Compound; Case; Method; Remark; Result
α-cristobalite SiO2(101) with 4.9 Si-H per nm²; etch step (*O)3SiH + HF(g) → (*O)2SiHF + *OH (HF breaking the Si-O back bond), lateral cell size: 1.63 nm²; r²SCAN+rVV10; -; "Si-F distance at the transition state (a bond that the reaction forms) 1.90 Å; O-H distance at the transition state (a bond that the reaction forms) 1.10 Å; scissile F–H bond length in the transition structure 1.28 Å; scissile Si–O bond length in the transition structure 1.79 Å; transition-state imaginary frequency ν‡ (lower limit) 521 cm-1"
mono-H-terminated Si(100)-(2×1) (one H bonded to each dimer atom); etch step (*Si)2(*SiH)SiH + HF(g) + NH3(g) → (*Si)2(*SiH)SiF + H2(g) + NH3(g) (HF replacing H, with NH3 as the proton's relay), in-plane supercell area: 1.18 nm2; r²SCAN+rVV10; the saddle covers only a later part of the step; "silicon-fluorine distance in the transition-state geometry, for the bond that forms 1.65 Å; nitrogen-hydrogen distance in the transition-state geometry, for the bond that forms 1.02 Å; H-H distance at the transition state (a bond that the reaction forms) 1.05 Å; F-H separation at the saddle point (bond broken in the reaction) 2.76 Å; N-H separation at the saddle point (bond broken in the reaction) 1.26 Å; Si-H separation at the saddle point (bond broken in the reaction) 1.75 Å"